Simulation summary

orthorhombic CaGe₂O₅
functional: r²SCANh
static dielectric constant: 9.8
measured: CaGe2O5 (phase not stated): static permittivity 10.9 (ceramic, at 10 GHz)

Ba₁₂Hf₆Zr₅TiO₃₆ (C2/m)
functional: DFT (r2SCAN)
static dielectric constant: 62.3

YAlN₂ (P3₁21)
functional: hybrid DFT (HSE06)
static dielectric constant: 17.5

Ta2W2O11 (C2)
functional: r²SCAN+U
static dielectric constant: 33.8

Ca₂ZrTiO₆ (P2₁/c)
functional: DFT (r2SCAN)
static dielectric constant: 60.2

SmFeO₃ (R3c)
functional: r²SCAN+U, with HSE06's ε∞
static dielectric constant: 31.5

Rb₂KBa₂W₂O₈(AsO₄) (P1̄)
functional: DFT (r2SCAN)
static dielectric constant: 6.9

NaFePO₄ (P2₁/c)
functional: r²SCAN+U, with HSE06's ε∞
static dielectric constant: 6.3

Sn₇Te₃S₁₀Cl₈ (P1)
functional: r²SCAN+rVV10
static dielectric constant: 9.8

NaCu₃Ti₂O₆ (C2/m)
functional: r²SCAN+U
static dielectric constant: 15.8

Ga5Al3As8 (P-4)
functional: HSEsol
static dielectric constant: 11.6

InSb₃S₆ (C2/m)
functional: r²SCAN+rVV10
static dielectric constant: 67.2

12H AlON polytypoid (Al₆O₃N₄) (P6₃/mmc)
functional: DFT (r2SCAN)
static dielectric constant: 11.9

Rb₄Re₂O₉ (P2₁)
functional: r²SCAN0
static dielectric constant: 6.0

GeSb₄SiO₇(BO₃)₂ (P1)
functional: hybrid DFT (HSE06)
static dielectric constant: 4.0

AgAuI₂ (Ibam)
functional: HSEsol
static dielectric constant: 5.8

W₃Mo₂Te₆S₄ (P1)
functional: DFT (r2SCAN)
static dielectric constant: 12.6

Cu2TiO3 (Pmmn)
functional: r²SCAN+U+rVV10
static dielectric constant: 11.0

Rb₃Ba₂WReSiO₁₂ (P1̄)
functional: r²SCAN0
static dielectric constant: 6.1

NaGaTe2 (Pna21)
functional: DFT (r2SCAN)
static dielectric constant: 9.0

Te₂SO₇ (Pmn2₁)
functional: r²SCAN+D4
static dielectric constant: 14.8

Ba₂VWO₆ (Fm3̄m)
functional: r²SCAN+U, with HSE06's ε∞
static dielectric constant: 18.0

Ga₂Se₅ (I4/m)
functional: r²SCANh
static dielectric constant: 30.7

BaCdGeS₄ (Fdd2)
functional: r²SCAN+rVV10
static dielectric constant: 8.6

SrLa₄Ti₄O₁₅ (P3̄c1)
functional: DFT (r2SCAN)
static dielectric constant: 74.2
measured: static permittivity 43.7 (ceramic, microwave frequency, 98.9% dense)

PrLuTeO₆ (I4)
functional: r²SCAN0
static dielectric constant: 8.8

CuScS₂ (Pnma)
functional: r²SCANh
static dielectric constant: 16.5

Sr₃SiO₅ (P4/ncc)
functional: r²SCAN0
static dielectric constant: 12.2

calcite LuBO3 (R-3c)
functional: PBE0
static dielectric constant: 11.1

YCrWO₆ (P312)
functional: r²SCAN, with HSE06's ε∞
static dielectric constant: 22.3

LiGaAl3P3S2 (Cmc21)
functional: r²SCANh
static dielectric constant: 8.3

CaMg₂P₂ (P3̄m1)
functional: r²SCANh
static dielectric constant: 13.0